DFT results

Q: What does an optimally tuned hybrid (PBE-based) give for AgZn2AlSe4 (I-42m)?
A: The tuned fraction of short-range exact exchange is 35.1 % and the spatial spread of the Wannier orbital on which the hybrid functional is tuned is 2.53 Å².

Task: estimate the an optimally tuned hybrid (PBE-based) result for HgIn4P4S (R3m, #160).
Answer: tuned fraction of short-range exact exchange 23.7 % and spatial spread of the Wannier orbital on which the hybrid functional is tuned 3.67 Å²